Computed values

| Compound | Space group | Case | Theory | Formation energy [eV per atom] |
|---|---|---|---|---|
| Po2Bi2S | R-3m | sheet, 1 layer | rev-vdW-DF2 | -0.19 |